Simulation summary

monoclinic HfO2, substitutional bromine on the oxygen site (BrO), oxygen site having 3 hafnium neighbours, mean distance 2.08 Å, excess of spin-up over spin-down worth 1 μB at charge +2 and 0 μB at charge +1 / r2SCAN meta-GGA (remark: it has rearranged away from the named sites; one charge is never the lowest (negative U); the host also self-traps holes; such energies were too low in their lab check) / vertical hole photoionization energy of the defect in charge state +2 1.20 eV